First-principles data

crystal; space group; system; method; remark; result; experiment
YPd₅Ga; P4/mmm, no. 123; -; r²SCAN; -; formation enthalpy -0.7 eV/atom; -
ordered Ga₀.₅Al₀.₅P₀.₂₅Sb₀.₇₅; Fmm2, no. 42; -; PBEsol; -; electron effective mass m* 0.13 m0; -
ordered Mg₀.₄Cd₀.₆Se₀.₆Te₀.₄; R3m, no. 160; -2.4% uniaxial strain parallel to [0001]; HSE06; -; softest optical mode frequency at q = 0 (negative if unstable) 23.64 cm⁻¹; -
Mn3PtN; P-4m2; -; r²SCAN; -; "c33 253.5 GPa; c44 87.87 GPa; highest spin magnetic moment among all atomic sites 3.459 μB; VRH Poisson's ratio 0.261; longitudinal wave velocity of the polycrystalline aggregate 4.901 km s⁻¹; polycrystalline transverse sound velocity 2.786 km s⁻¹"; -
CaS₂O₆; R3, no. 146; -; HSE06+D3(BJ); -; theoretical energy band gap 7.2 eV; -
PtAl; Pnma, no. 62; -; LDA; doubtful: it includes the strain energy of another functional's geometry; formation enthalpy -0.9 eV/atom; PtAl (P213): formation enthalpy = -47.95 kcal/mol (298 K)
ZnSc₂SeS₃; Cm, no. 8; -; r²SCAN; -; static dielectric constant κ 9; -
scheelite-type calcium molybdenum oxide; I4₁/a, no. 88; -; PET-OMAD-S (machine-learned potential); -; "c44 32.68 GPa; VRH Poisson's ratio 0.311; longitudinal wave velocity of the polycrystalline aggregate 5.434 km s⁻¹; polycrystalline transverse sound velocity 2.847 km s⁻¹; Debye temperature from elastic constants 405.7 K"; C44 = 36.9 GPa (tetragonal 4/m, single crystal), Poisson's ratio = 0.286 (tetragonal, single crystal, 298 K, Hill average of single-crystal constants, adiabatic, ultrasonic pulse), longitudinal speed of sound = 5.601 km/s (tetragonal, single crystal, 298 K, Hill average of single-crystal constants, adiabatic, ultrasonic pulse), transverse speed of sound = 3.06 km/s (293 K, Hill average from single-crystal elastic constants), Debye temperature = 432.8 K (298 K, from elastic constants, Hill average from single-crystal elastic constants, ultrasonic pulse)